{"compound": "Pd2Al3", "space_group": "P-3m1", "system": "complex formed by a vacant Al site and a N interstitial defect, vacancy on the 2d Al site, in a hole beside the vacant site", "method": "PBEsol", "remark": "not checked against measurements; a lower pair with a displaced host atom isn't counted; only metastable, as the same atoms are lower as a pair", "formation energy relative to the most stable N site in the extreme Pd-rich limit, where a native defect has zero formation energy [eV]": 2.20, "formation energy relative to the most stable N site in the extreme Al-rich limit, where a native defect has zero formation energy [eV]": 3.38, "ΔEf relative to the most stable N site (midpoint chemical potentials) [eV]": 2.62}
{"compound": "α-cristobalite SiO2(101) with 4.9 single silanols per nm²", "system": "band of the bend of OH bonded to Si (the lower in wavenumber of 2 such; one mode per cell) at the reacting site before the step O-Ru(EtCp)* + N2H4 → O-Ru(NHNH2)* + EtCpH (earlier: Ru(EtCp)(dmpd) binds at O-H and loses dmpd as Hdmpd; dmpd = 2,4-dimethylpentadienyl), 1.6 nm² cell", "method": "rev-vdW-DF2", "remark": "such values missed their lab check in r2SCAN+rVV10", "band position (harmonic approximation) [1/cm]": 985}
{"compound": "bare Ag(111) substrate", "system": "ordered monolayer of the carboxylic acid C13H10O2 (R-COOH → RCOO* + ½ H2, R = biphenyl-4-yl), 3.47 molecules per nm², 1 per cell", "method": "optB88-vdW on rev-vdW-DF2 geometries", "remark": "not checked against measurements; noisy by about 0.05 eV", "work function of the bare surface [eV]": 4.77}
{"compound": "hexagonal La2O3", "space_group": "P-3m1", "system": "Ge on La's site next to a vacancy of La, charge -1, spin 1/2, about C1 symmetry, nucleus: La with 7 O at 2.34 to 2.71 Å, 2.71 Å from the atom with the most spin", "method": "DD-PBE0 on HSE06 geometries", "remark": "this charge is never the stable one; the isotropic part lacks core polarization", "¹³⁹La isotropic hyperfine coupling constant [MHz]": -16.4, "anisotropic ¹³⁹La hyperfine coupling constant b (A∥ = a + 2b) [MHz]": 0.65}